First-principles data

- ordered Hf₀.₅Zr₀.₅O₂ (Pc), aluminum–titanium defect pair (Al_Hf–Ti_Hf), polar orthorhombic phase, Hf and Zr in alternate (001) planes, charge 0, spin 1/2, about C1 symmetry, nucleus: Ti with 7 O at 1.84 to 2.71 Å, part of the defect, 2.71 Å from the atom with the most spin: DD-PBE0 on HSE06 geometries (remark: not checked against measurements; a lower, rearranged state exists) nuclear quadrupole coupling constant CQ of ⁴⁷Ti 46.9 MHz
- slab of AlN(0001) with H₂O on one quarter of the topmost Al atoms and OH on all the others, etch step *Al + *OH + HI(g) → *Al-I + H2O(g) (HI turning OH into H2O), 1.00 nm² surface cell: r2SCAN+rVV10 (remark: other bonds change too; the polar slab has an unscreened field; the surface is metastable, as it has a lower form) change in perpendicular dipole moment per cell from the starting surface to the end of the step (positive towards the vacuum, any evolved gas removed) -0.14 e Å